Computed values

With DFT (PBEsol), we obtain for HfTa2WC4 (R3m) (-1% biaxial strain in the (0001) plane) a density of states within about 0.4 eV of the Fermi level of 0.301 states/eV per atom, an energy relative to the unstrained cell of 4.569 meV/atom and a mean in-plane stress, positive in tension of -6.579 GPa.
Calculations on SrLaCuO4 (strontium lanthanum copper oxide) (No. 65) with LDA+U yield a density of states within about 0.4 eV of the Fermi level of 0.274 states/eV per atom.
With DFT (PBE), we obtain for ScHf3Al12 intermetallic (No. 99) (-3% uniaxial strain along [001]) a density of states within about 0.4 eV of the Fermi level of 0.309 states/eV per atom, an energy relative to the unstrained cell of 8.871 meV/atom and a uniaxial stress, positive in tension of -5.628 GPa.
Calculations on RuO2 (Pa-3) with DFT (PBEsol) yield a density of states within about 0.4 eV of the Fermi level of 0.489 states/eV per atom.
With DFT (PBEsol), we obtain for Hf3Nb2O10 (hafnium niobium oxide) (No. 139) (-2.4% biaxial strain in the (001) plane) (remark: doubtful: the average over energy may be far from the value at the Fermi level itself, and can even change the other way) a density of states within about 0.4 eV of the Fermi level of 0.520 states/eV per atom.
Calculations on AlCo6P4 (P-6m2) with DFT (PBEsol) yield a density of states within about 0.4 eV of the Fermi level of 0.591 states/eV per atom.
Calculations on La4PdNiO8 (C2/m) with r2SCAN meta-GGA (remark: not the ground state) yield a density of states within about 0.4 eV of the Fermi level of 0.067 states/eV per atom, a spin polarisation near the Fermi level of 15.37 % and a largest spin moment on one atom of 1.533 μB.
With DFT (PBE), we obtain for CNNb2 (No. 74) (-1% uniaxial strain along [100]) a density of states within about 0.4 eV of the Fermi level of 0.424 states/eV per atom, an energy relative to the unstrained cell of 1.416 meV/atom and a uniaxial stress, positive in tension of -5.415 GPa.
Calculations on Ni4Cu3In7 intermetallic (No. 156) (at 10 GPa) with DFT (PBE) (remark: doubtful) yield a density of states within about 0.4 eV of the Fermi level of 0.736 states/eV per atom.
Calculations on CMo4N3Zr8 (No. 164) (at 16 GPa) with DFT (PBE) yield a density of states within about 0.4 eV of the Fermi level of 0.852 states/eV per atom.
With DFT (PBEsol), we obtain for FI2NiV (No. 12) a density of states within about 0.4 eV of the Fermi level of 0.746 states/eV per atom and a largest spin moment on one atom of 1.809 μB.
With DFT (PBEsol), we obtain for Sc2YN3 (scandium yttrium nitride) (No. 12) (on the lattice of Sc2InN3) a density of states within about 0.4 eV of the Fermi level of 0.044 states/eV per atom.
Calculations on W3MoSi8 (tungsten molybdenum silicide) (No. 65) (+0.5% biaxial strain in the (100) plane) with DFT (PBE) (remark: doubtful: the average over energy may be far from the value at the Fermi level itself, and can even change the other way) yield a density of states within about 0.4 eV of the Fermi level of 0.136 states/eV per atom.
With DFT-LDA, we obtain for C7GeSi7Sn (No. 156) (+1% uniaxial strain along [0001], other dimensions held) a density of states within about 0.4 eV of the Fermi level of 0.147 states/eV per atom, an energy relative to the unstrained cell of 1.580 meV/atom and a uniaxial stress, positive in tension of 4.356 GPa.
Calculations on Hf3Ti2Ga3 intermetallic (No. 193) (-0.8% biaxial strain in the (0001) plane) with r2SCAN meta-GGA yield a density of states within about 0.4 eV of the Fermi level of 0.612 states/eV per atom, a spin polarisation near the Fermi level of -7.55 % and a largest spin moment on one atom of 0.548 μB.
Calculations on ScTi4TaGa8 intermetallic (No. 12) (-2% uniaxial strain along [001]) with DFT (PBE) yield a density of states within about 0.4 eV of the Fermi level of 0.672 states/eV per atom, an energy relative to the unstrained cell of 3.364 meV/atom and a uniaxial stress, positive in tension of -3.135 GPa.